Computed values

Within r2SCAN, ordered Hf4.5Zr2.5GeO16 (space group P-42m) is found to have a K0 of 214 GPa. Li3Fe2O5 (space group Cc) was studied in PBEsol+DMFT at 600 K, where its magnetic-ion contribution to the states at the poorer edge of the DMFT gap (0 if there is no gap or a wide band sets it) equals 16 %.